Q: What does harmonic transition-state theory on r2SCAN+rVV10//rev-vdW-DF2 give for Rh(CH₂CHCH₂)* + H* → Rh* + CH₃CHCH₂* on Rh(100) (remark: the same calculation in rev-vdW-DF2 missed its lab check on barriers; the saddle is only one stage's, and another may be higher; DFT didn't follow the whole path)?
A: The 200 °C forward rate constant per site at unit coverages, log10(k/s⁻¹) is 4.6, the 300 °C forward rate constant per site at unit coverages, log10(k/s⁻¹) is 6.1, the 400 °C forward rate constant per site at unit coverages, log10(k/s⁻¹) is 7.2 and the 300 °C reverse rate constant per site at unit coverages, log10(k/s⁻¹) is 10.5.

Q: What does harmonic transition-state theory on optB88-vdW//rev-vdW-DF2 give for the elementary step Al(CH3)2(Cp)* -> Al(CH₃)₂* + (Cp)* on the Al/Ru-terminated RuAl(110) slab (remark: the same calculation in rev-vdW-DF2 missed its lab check on barriers; an adsorbate's ring lies on the surface, and has nearly left its metal; further bonds break past the saddle)?
A: The log10 of the forward rate constant in s⁻¹ at 200 °C is 9.6, the log10 of the forward rate constant in s⁻¹ at 300 °C is 10.4 and the log10 of the forward rate constant in s⁻¹ at 400 °C is 11.0.

Q: What does harmonic transition-state theory on r2SCAN+rVV10//rev-vdW-DF2 give for CH₃CCH* → CH₃C* + CH* on Co/Si-terminated CoSi₂(110) (remark: the same calculation in rev-vdW-DF2 missed its lab check on barriers)?
A: The log10 of the forward rate constant in s⁻¹ at 200 °C is -7.3, the log10 of the forward rate constant in s⁻¹ at 300 °C is -3.7, the log10 of the forward rate constant in s⁻¹ at 400 °C is -1.2, the 300 °C reverse rate constant per site at unit coverages, log10(k/s⁻¹) is -3.1 and the log₁₀ of the surface reaction probability per collision from the gas phase at 300 °C is 0.0.

Q: What does harmonic transition-state theory on rev-vdW-DF2 give for the decomposition of adsorbed SiH₃OCH₃ to adsorbed SiH₂OCH₃ and adsorbed H on silicon-terminated HfSi(210) (indexed with b < c < a) (remark: this method missed its lab check on barriers)?
A: The log10 of the forward rate constant in s⁻¹ at 200 °C is 12.4, the log10 of the forward rate constant in s⁻¹ at 300 °C is 12.6, the log10 of the forward rate constant in s⁻¹ at 400 °C is 12.7, the 300 °C reverse rate constant per site at unit coverages, log10(k/s⁻¹) is 12.2 and the log₁₀ of the surface reaction probability per collision from the gas phase at 300 °C is 0.0.

Task: estimate the harmonic transition-state theory on r2SCAN+rVV10//rev-vdW-DF2 result for the reaction Ir(EtCp)* + O* → Ir* + cyclo[C(CH2CH3)(O)CHCHCHCH]* on Ir(211) (remark: the same calculation in rev-vdW-DF2 missed its lab check on barriers; an adsorbate's ring lies on the surface, and has nearly left its metal; the saddle is only one stage's, and another may be higher; DFT didn't follow the whole path).
Answer: 200 °C forward rate constant per site at unit coverages, log10(k/s⁻¹) -19.4, 300 °C forward rate constant per site at unit coverages, log10(k/s⁻¹) -13.9 and 400 °C forward rate constant per site at unit coverages, log10(k/s⁻¹) -10.1

Task: estimate the harmonic transition-state theory on r2SCAN+rVV10//rev-vdW-DF2 result for the reaction Ni(CH2CHCH2)(Cp)* → Ni(CH2CHCH)(Cp)* + H* on Al-terminated NiAl(100) (remark: the same calculation in rev-vdW-DF2 missed its lab check on barriers; the barrier may be too low, as DFT didn't follow the whole path).
Answer: log10 of the forward rate constant in s⁻¹ at 200 °C 4.0, log10 of the forward rate constant in s⁻¹ at 300 °C 5.5, log10 of the forward rate constant in s⁻¹ at 400 °C 6.6, 300 °C reverse rate constant per site at unit coverages, log10(k/s⁻¹) 1.8 and log₁₀ of the surface reaction probability per collision from the gas phase at 300 °C 0.0

Task: estimate the harmonic transition-state theory on rev-vdW-DF2 result for the decomposition of adsorbed Mo(NH)(PF₃)₄ to adsorbed Mo(NH)(PF₃)₃ and PF₃ over the Mo/N-terminated (001) surface of β-Mo₂N (remark: this method missed its lab check on barriers; a bond is so stretched that an adsorbate may be little more than its pieces; further bonds break past the saddle).
Answer: log10 of the forward rate constant in s⁻¹ at 200 °C 12.9, log10 of the forward rate constant in s⁻¹ at 300 °C 12.8 and log10 of the forward rate constant in s⁻¹ at 400 °C 12.8

Q: What does harmonic transition-state theory on RPBE//rev-vdW-DF2 give for the reaction Ru(CH2CHCHCH2)(PhEt)* → Ru(cyclo[C(CH2CH2)CHCHCHCHCH])(CH2CHCHCH2)* + H* on Ru(10-15) precovered with 11.8 H per nm² (1.69 nm² cell, PhEt: ethylbenzene) (remark: an adsorbate's ring lies on the surface, and has nearly left its metal; may be too fast, as any rise to the separated fragments isn't counted)?
A: The log10 of the forward rate constant in s⁻¹ at 200 °C is -2.8, the log10 of the forward rate constant in s⁻¹ at 300 °C is -0.2 and the log10 of the forward rate constant in s⁻¹ at 400 °C is 1.6.

Task: estimate the harmonic transition-state theory on r2SCAN+rVV10//rev-vdW-DF2 result for the reaction N2O* → N2* + O* on Pt(111) (remark: the same calculation in rev-vdW-DF2 missed its lab check on barriers).
Answer: log10 of the forward rate constant in s⁻¹ at 200 °C 8.3, log10 of the forward rate constant in s⁻¹ at 300 °C 8.9, log10 of the forward rate constant in s⁻¹ at 400 °C 9.4, 300 °C reverse rate constant per site at unit coverages, log10(k/s⁻¹) -8.5 and log₁₀ of the surface reaction probability per collision from the gas phase at 300 °C -3.4

Task: estimate the harmonic transition-state theory on RPBE//rev-vdW-DF2 result for the bond scission step Ni(CH₂CHCH₂)₂* → Ni(CH₂CHCH₂)(CH₂CHCH)* + H* on the Ni/Si-terminated (111) facet of NiSi at an initial coverage of 5.2 I* per nm² (1.16 nm² cell) (remark: the layer rearranges into a higher form than its reference, and a lower one may exist; may be too fast, as any rise to the separated fragments isn't counted; the reactant is unbound in this method, so this means little).
Answer: log10 of the forward rate constant in s⁻¹ at 200 °C 3.8, log10 of the forward rate constant in s⁻¹ at 300 °C 5.5 and log10 of the forward rate constant in s⁻¹ at 400 °C 6.7

Task: estimate the harmonic transition-state theory on rev-vdW-DF2 result for SiH₃I(ads) → SiH₂I(ads) + H(ads) on Si-terminated Mo₅Si₃(110) (remark: this method missed its lab check on barriers; it probably has a faster way to split; no saddle, as the path falls straight to the products).
Answer: log10 of the forward rate constant in s⁻¹ at 200 °C 11.2, log10 of the forward rate constant in s⁻¹ at 300 °C 11.6, log10 of the forward rate constant in s⁻¹ at 400 °C 11.8, 300 °C reverse rate constant per site at unit coverages, log10(k/s⁻¹) 5.1 and log₁₀ of the surface reaction probability per collision from the gas phase at 300 °C 0.0

Q: What does harmonic transition-state theory on r2SCAN+rVV10//rev-vdW-DF2 give for the reaction Mo(CH2CHCH2)Cp(CO)2* + O* → Mo(CH2CHCH2)Cp(CO)* + CO2* on Mo(321) precovered with 10.8 O per nm² (1.67 nm² cell) (remark: the same calculation in rev-vdW-DF2 missed its lab check on clean surfaces' barriers; an adsorbed state may be short-lived; it may split as it lands; the barrier may be far too high, as the path may not begin at the reactant's lowest pose; the layer rearranges into a higher form than its reference, and a lower one may exist; only an estimate, as no saddle converged; may be too fast, as any rise to the separated fragments isn't counted)?
A: The 200 °C forward rate constant per site at unit coverages, log10(k/s⁻¹) is -14.5, the 300 °C forward rate constant per site at unit coverages, log10(k/s⁻¹) is -9.9 and the 400 °C forward rate constant per site at unit coverages, log10(k/s⁻¹) is -6.7.

Task: estimate the harmonic transition-state theory on r2SCAN+rVV10//rev-vdW-DF2 result for the decomposition of Si₂H₆* to SiH₃SiH₂* + H* over silicon-terminated tetragonal WSi₂(112) with preadsorbed fluorine (16.9 atoms/nm²) (1.24 nm² cell) (remark: the same calculation in rev-vdW-DF2 missed its lab check on clean surfaces' barriers; the surface itself rearranges; the layer rearranges into a lower form than its reference; the layer has a lower arrangement that the search missed; counts from the reactant's rearranged layer; the top may be too high, as its layer is in a higher form than the reactant's; may include a further rebuilding of the surface).
Answer: log10 of the forward rate constant in s⁻¹ at 200 °C -3.0, log10 of the forward rate constant in s⁻¹ at 300 °C -0.5, log10 of the forward rate constant in s⁻¹ at 400 °C 1.3 and 300 °C reverse rate constant per site at unit coverages, log10(k/s⁻¹) 3.0

Task: estimate the harmonic transition-state theory on RPBE//rev-vdW-DF2 result for the reaction Hf(HN(CH3)2)(N(CH3)2)2(NH2)(Cp)* → Hf(N(CH3)2)2(NH2)(Cp)* + HN(CH3)2* on Hf/N-terminated HfN(100) (remark: only an estimate, as no saddle converged).
Answer: log10 of the forward rate constant in s⁻¹ at 200 °C 13.0, log10 of the forward rate constant in s⁻¹ at 300 °C 13.1, log10 of the forward rate constant in s⁻¹ at 400 °C 13.1 and 300 °C reverse rate constant per site at unit coverages, log10(k/s⁻¹) 4.9

Task: estimate the harmonic transition-state theory on optB88-vdW//rev-vdW-DF2 result for the reaction Cu(hfac)(vtms)* → Cu(CF3C(O)CC(CF3)O)(vtms)* + H* on Al-terminated θ-CuAl2(001) precovered with 1.6 hfac per nm² (1.83 nm² cell, hfac: hexafluoroacetylacetonate, vtms: vinyltrimethylsilane, SiC5H12) (remark: the same calculation in rev-vdW-DF2 missed its lab check on clean surfaces' barriers; the surface itself rearranges; the layer rearranges into a higher form than its reference, and a lower one may exist; may be too fast, as any rise to the separated fragments isn't counted).
Answer: log10 of the forward rate constant in s⁻¹ at 200 °C -10.4, log10 of the forward rate constant in s⁻¹ at 300 °C -6.4, log10 of the forward rate constant in s⁻¹ at 400 °C -3.5 and log10 of the reactive uptake coefficient at 300 °C, excluding site blocking by the layer -0.8

Q: What does harmonic transition-state theory on rev-vdW-DF2 give for SiHCl* dissociation to SiCl* and H* on Mo/Si-terminated t-MoSi₂(110) (remark: this method missed its lab check on barriers; no saddle was found on the path)?
A: The log10 of the forward rate constant in s⁻¹ at 200 °C is 13.0, the log10 of the forward rate constant in s⁻¹ at 300 °C is 13.1, the log10 of the forward rate constant in s⁻¹ at 400 °C is 13.1 and the 300 °C reverse rate constant per site at unit coverages, log10(k/s⁻¹) is 12.6.

Q: What does harmonic transition-state theory on rev-vdW-DF2 give for the reaction AlBr2* → AlBr* + Br* on Al-terminated D023-ZrAl3(110) (remark: this method missed its lab check on barriers)?
A: The log10 of the forward rate constant in s⁻¹ at 200 °C is 10.1, the log10 of the forward rate constant in s⁻¹ at 300 °C is 10.5, the log10 of the forward rate constant in s⁻¹ at 400 °C is 10.8 and the 300 °C reverse rate constant per site at unit coverages, log10(k/s⁻¹) is 11.2.

Task: estimate the harmonic transition-state theory on r2SCAN+rVV10//rev-vdW-DF2 result for the reaction Al(C2H5)(Cp)* → Al(C2H5)* + (Cp)* on Al/Cu-terminated η2-CuAl(001) (axes b < c < a) (remark: the same calculation in rev-vdW-DF2 missed its lab check on barriers).
Answer: log10 of the forward rate constant in s⁻¹ at 200 °C 11.4, log10 of the forward rate constant in s⁻¹ at 300 °C 11.6, log10 of the forward rate constant in s⁻¹ at 400 °C 11.7 and 300 °C reverse rate constant per site at unit coverages, log10(k/s⁻¹) 7.9

Task: estimate the harmonic transition-state theory on r2SCAN+rVV10//rev-vdW-DF2 result for the reaction Si₃H₈* → SiH₃SiHSiH₃* + H* on Ni-terminated δ-Ni₂Si(100) (axes b < a < c) precovered with 2.9 CH₂CHCH₂ per nm² (1.05 nm² cell) (remark: the same calculation in rev-vdW-DF2 missed its lab check on clean surfaces' barriers; the layer rearranges into a higher form than its reference, and a lower one may exist; an adsorbate has partly split; it may split as it lands).
Answer: log10 of the forward rate constant in s⁻¹ at 200 °C 11.5, log10 of the forward rate constant in s⁻¹ at 300 °C 11.8 and log10 of the forward rate constant in s⁻¹ at 400 °C 12.0

Task: estimate the harmonic transition-state theory on optB88-vdW//rev-vdW-DF2 result for the decomposition of adsorbed TaF₅ to adsorbed TaF₄ and adsorbed F on silicon-terminated TaSi₂(101̄2) with 15.7 preadsorbed silicon atoms per square nanometer (1.53 nm² cell) (remark: the same calculation in rev-vdW-DF2 missed its lab check on clean surfaces' barriers; the surface itself rearranges; the layer rearranges into a lower form than its reference; an adsorbed state may be short-lived; the layer has a lower arrangement that the search missed; the layer is metastable).
Answer: log10 of the forward rate constant in s⁻¹ at 200 °C 12.8, log10 of the forward rate constant in s⁻¹ at 300 °C 12.7 and log10 of the forward rate constant in s⁻¹ at 400 °C 12.7

Task: estimate the harmonic transition-state theory on r2SCAN+rVV10//rev-vdW-DF2 result for the reaction Ti(CH3CH(CH3)O)4* → Ti(CH3CH(CH3)O)3* + CH3CH(CH3)O* on Si-terminated C54-TiSi2(111) precovered with 7.7 Cl per nm² (1.82 nm² cell) (remark: the same calculation in rev-vdW-DF2 missed its lab check on clean surfaces' barriers; the surface itself rearranges; an adsorbed state may be short-lived; the layer rearranges into a higher form than its reference, and a lower one may exist; may include a further rebuilding of the surface; may be too fast, as any rise to the separated fragments isn't counted).
Answer: log10 of the forward rate constant in s⁻¹ at 200 °C -2.2, log10 of the forward rate constant in s⁻¹ at 300 °C -0.5 and log10 of the forward rate constant in s⁻¹ at 400 °C 0.6

Q: What does harmonic transition-state theory on rev-vdW-DF2 give for the decomposition of chemisorbed or physisorbed SiClI₂ to surface-bound SiClI and I on Si/Ti-terminated Ti₅Si₃(0001) (remark: this method missed its lab check on barriers; the program warned about an electronic state)?
A: The log10 of the forward rate constant in s⁻¹ at 200 °C is 6.2, the log10 of the forward rate constant in s⁻¹ at 300 °C is 7.3, the log10 of the forward rate constant in s⁻¹ at 400 °C is 8.1 and the 300 °C reverse rate constant per site at unit coverages, log10(k/s⁻¹) is -5.6.

Q: What does harmonic transition-state theory on optB88-vdW//rev-vdW-DF2 give for the reaction Ni(tmeda)(CH3)Cl* → Ni(tmeda)Cl* + CH3* on Ni(111) (tmeda: tetramethylethylenediamine) (remark: the same calculation in rev-vdW-DF2 missed its lab check on barriers; the barrier may be far too high, as the path may not begin at the reactant's lowest pose; the saddle is mainly another motion than the bond's breaking; further bonds break past the saddle)?
A: The log10 of the forward rate constant in s⁻¹ at 200 °C is 5.5, the log10 of the forward rate constant in s⁻¹ at 300 °C is 6.7, the log10 of the forward rate constant in s⁻¹ at 400 °C is 7.6 and the 300 °C reverse rate constant per site at unit coverages, log10(k/s⁻¹) is -2.0.

Q: What does harmonic transition-state theory on r2SCAN+rVV10//rev-vdW-DF2 give for the dissociation of adsorbed Ta(CH₃O)₄(NH₃) to adsorbed Ta(CH₃O)₃(NH₃) and CH₃O on N-terminated ε-TaN(101̄1) (remark: the same calculation in rev-vdW-DF2 missed its lab check on barriers; the barrier may be too low, as DFT didn't follow the whole path)?
A: The log10 of the forward rate constant in s⁻¹ at 200 °C is 9.2, the log10 of the forward rate constant in s⁻¹ at 300 °C is 9.9, the log10 of the forward rate constant in s⁻¹ at 400 °C is 10.4 and the 300 °C reverse rate constant per site at unit coverages, log10(k/s⁻¹) is 4.9.